{"formula": "amorphous InGaZnO4 (cooled at 270 K/ps)", "case": "In atom (bonded to 6 O; 3.46 Å from the defect) at an O vacancy holding one H (charge -1; as H on metal; the missing O was bonded to 2 In and 1 Ga; nearest metals In at 1.8 Å, Ga at 2.1 Å, In at 2.4 Å, In at 3.5 Å and Ga at 3.5 Å)", "xc": "r²SCAN", "remark": "such values missed their lab check, which had only other elements; a learned potential made the glass; it may ionize in a larger cell; metals trap two of the electrons, and in HSE06 such forms are almost never as stable as charge +1; the sign means little, as η is near 1", "¹¹⁵In nuclear quadrupole coupling constant (C_Q) [MHz]": -198, "EFG asymmetry parameter η": 0.99}
{"formula": "normal-density amorphous SiO2 generated by bond switching", "case": "one N2 molecule", "xc": "transition-state theory on PBE0-D3(BJ) on r²SCAN+rVV10 geometries", "remark": "the same calculation in r2SCAN+rVV10 missed its lab check on average over such films; the glass is a bond-switching model; uncertain by an order of magnitude or more; this model of silica is too open, and so too permeable; in some cells the top is approximate, as no saddle converged", "5-cell median of log₁₀ permeability at 25 °C in the dilute limit, with permeability in mol·m/(m²·s·Pa)": -30.1, "5-cell median of log₁₀ permeability at 200 °C in the dilute limit, with permeability in mol·m/(m²·s·Pa)": -24.7, "5-cell median of log₁₀ permeability at 400 °C in the dilute limit, with permeability in mol·m/(m²·s·Pa)": -21.8, "5-cell median of log₁₀ permeability at 900 °C in the dilute limit, with permeability in mol·m/(m²·s·Pa)": -18.9}